{"formula": "bare m-HfO2(-111) surface with HBr added (10.7 per nm²)", "case": "recoil ejection of H3O from the surface, outward-normal kick to the whole H3O, not covalently bound, O 1.57 Å below the topmost atom, 1.31 nm² surface cell at 0 K", "xc": "r²SCAN molecular dynamics", "remark": "not checked against measurements", "est. post-escape outward K.E. of H3O (recoil energy 6.125 eV) [eV]": 0.20, "est. post-escape outward K.E. of H3O (recoil energy 6.532 eV) [eV]": 0.53, "est. post-escape outward K.E. of H3O (recoil energy 7.975 eV) [eV]": 1.89}